Computed values

We ran SCAN on MgMoF6 [Fm-3m] and found that its density of states within about 0.2 eV of the Fermi level is 0.863 states/eV per atom, its spin polarisation near the Fermi level is 100 % and its largest spin moment on one atom is 1.727 μB.
We ran DFT (r2SCAN) on FePd3Ni4 [I4/mmm] and found that its density of states within about 0.2 eV of the Fermi level is 0.732 states/eV per atom, its spin polarisation near the Fermi level is -62.14 %, its shear modulus (Hill average) is 84.41 GPa, its Young's modulus (Hill average) is 221.5 GPa, its elastic constant C11 is 273.7 GPa and its elastic constant C12 is 155.4 GPa.
When Co3PtGe4 [C2/m] is calculated with HSE12s, the density of states within about 0.2 eV of the Fermi level is 0.225 states/eV per atom.
When Sc5Cu4Al [P4/mmm] (+4.5% [100] uniaxial strain) is calculated with DFT-LDA, the density of states within about 0.2 eV of the Fermi level is 0.745 states/eV per atom.